Within r²SCAN, an O atom (bonded to 3 Ga; 2.92 Å from the defect) at an O vacancy (charge 0; the missing O was bonded to 3 Ga; nearest metals Ga at 1.4 Å, Ga at 1.5 Å, Ga at 2.3 Å, Ga at 3.3 Å and Ga at 3.3 Å) in amorphous-phase Ga2O3 (remark: not checked against measurements; a learned potential made the glass; with the core hole its sign may differ) is found to have an initial-state chemical shift of the O 1s binding energy from its mean in the defect-free film of 0.02 eV and a change in the atom's initial-state O 1s binding energy on introducing the defect of -0.17 eV.
thermal ALD of NiAl on Al-terminated NiAl(100) from Ni(CH2CHCH2)Cp, then AlH3(N(CH3)3) (doses: 10 Pa for 2 s then 100 Pa for 10 s, with 5 s purges) was studied in a mean-field microkinetic model on r2SCAN+rVV10//rev-vdW-DF2 (worse than guessing on published processes) (remark: this model missed its lab check; growth from the precursor alone may be false; the precursor already loosens a ligand as it lands; the model has no sink for the precursor's carbon, so any that stays limits growth; saturation is unsure, as dense layers rebuild the surface; the cycles deposit an excess of the co-reactant's metal, off the film's composition, with solid Al4C3 favoured), where its net GPC (Al, 300 °C) equals 230000 atoms/nm² and its net GPC (Ni, 300 °C) equals 3.0 atoms/nm².
A Mo atom (in Cl2Mo; bonded to 2 Cl, and to 3 Ta of the surface) of reacted MoCl5 (split into Cl2Mo (on Ta) and 3 × Cl (on Ta)) on bare θ-TaN(0001), ending in Ta (adsorbate coverage of 1.12 per nm²) was studied in r2SCAN ΔSCF on r2SCAN+rVV10 geometries (remark: not checked against measurements; the surface is metastable, as it has a lower form; other products may be lower; less sure for a transition metal in a compound), where its Mo 3d5/2 core-level shift vs. Mo bonded to 6 C in gaseous molybdenum hexacarbonyl (adsorbate-free surface work function added) equals -2.44 eV, its initial-state part of the Mo 3d5/2 shift (relative to Mo bonded to 6 C in gaseous hexacarbonylmolybdenum, after adding the adsorbate-free surface's work function) equals 0.52 eV and its final-state (screening) part of the Mo 3d5/2 shift (relative to Mo bonded to 6 C in gaseous hexacarbonylmolybdenum, after adding the adsorbate-free surface's work function) equals -2.96 eV.
the hydrolytic Si-O bond cleavage in SiH(SiH3)2-OH, representing silicon, by water in water (3 additional explicit water molecules, pure water, associative pathway, not the lowest one found) was studied in DLPNO-CCSD(T)/CBS//B3LYP-D4 plus ωB97M-V/SMD solvation (remark: this method missed its lab check), where its largest free energy barrier at 25 °C measured from the reactants or any preceding minimum equals 107.8 kJ/mol.
CH3O on EtCp-precovered Mo(110) (2.3 EtCp/nm²) (supercell area of 1.75 nm²) was studied in rev-vdW-DF2 (remark: this method missed its lab check on clean surfaces), where its E_f [CH4(g)/H2O(g)/H2(g) reference] equals -0.08 eV.
interstitial H near the interface of SiO2 on relaxed Si0.25Ge0.75(001) (on the a-SiO2 side, 2.8 Å from interface 2, bonds: 1 Ge at charge +1, 1 H at charge -1) was studied in r²SCAN (remark: one site in one model; the defect moves or rebonds away from this site; its depth differs with its charge; the same calculation in HSE06 missed its lab check), where its effective correlation energy U for defect charge q = 0 equals 0.19 eV.
Within DD-PBE0 on HSE06 geometries, B on the N site in h-BN (at the measured lattice, charge +1, spin 1/2, about C1 symmetry, nucleus: B with 3 N at 1.44 to 1.47 Å, 4.14 Å from the atom with the most spin) (remark: the state is in doubt) is found to have an isotropic ¹¹B hyperfine coupling constant of 8.19 MHz, an axial part b of the boron-11 hyperfine tensor (where A∥ = a + 2b) of 1.49 MHz, a nuclear quadrupole coupling constant of ¹¹B of 3.64 MHz and an atomic spin population (Voronoi partitioning) of 0.010 electrons.
A defect pair of C incorporated on the P sublattice and a P monovacancy in cubic InP in F-43m, cubic (charge 0, C1 symmetry, local vibrational mode: the highest of 3, mainly a stretch of In-C) was studied in r²SCAN, where its harmonic frequency ω equals 565 cm^-1, its harmonic frequency calculated in the 64-atom host supercell with one k-point equals 575 cm^-1 and its harmonic LVM frequency (defect carbon as ¹³C instead of ¹²C) equals 544 cm^-1.
An F atom (bonded to C; one of 3 alike) of intact adsorbed CF3COOH on bare anatase TiO2(101) (coverage 0.86 per nm²) was studied in HSE06 ΔSCF on r2SCAN+rVV10 geometries (remark: not checked against measurements), where its ΔBE(F 1s) vs. F bonded to C in CF3COOH(g) equals -0.85 eV.
Within HSE06-D3(BJ)//r2SCAN+rVV10 with a ωB97M-V cluster correction, the etch step (*O)2SiF2 + HF(g) + NH3(g) → (*O)SiF3 + *OH + NH3(g) (HF breaking the Si-O back bond, with NH3 as the proton's relay) on α-quartz SiO2(0001) slab terminated with 9.7 fluorine atoms per nm² (cell area 1.44 nm²) (remark: not checked against measurements) is found to have a relative energy of the separated products (separated reactants = 0) of -0.01 eV and a reaction energy from separated reactants to adsorbed products of -0.64 eV.
Within r2SCAN-D4//ωB97X-D3(BJ), the gas-phase protolysis SiBr2F2 + HF → SiBrF3 + HBr (remark: the same calculation in ωB97M-V missed its lab check on activation energies) is found to have an activation enthalpy at 298 K relative to the separated reactants on the singlet surface of 88.1 kJ/mol.
Within r2SCAN on r2SCAN+rVV10 geometries, a C atom (in C6H18N3Zr; bonded to 3 H and N; one of 2 alike) of the adsorbed product of the step N-Zr(NEtMe)3* + NH3 → N-Zr(NH2)(NEtMe)2* + HNEtMe (earlier: Zr(NEtMe)4 binds at N-H and loses NEtMe as HNEtMe) on β-Si3N4(0001) surface with 6.0 NH2 and 6.0 NH groups per nm² (adsorbate coverage of 0.67 per nm²) (remark: the product may have lower forms) is found to have an initial-state Bader charge of C (no core hole) of 0.38 e, a net Bader charge of the core-ionized carbon atom, core-hole charge included of -0.74 e, a core-hole-induced increase in the adsorbate's Bader electron count (overestimates CT) of 0.14 and a range (max − min) of C 1s shifts over like atoms in the initial-state approximation of 0.21 eV.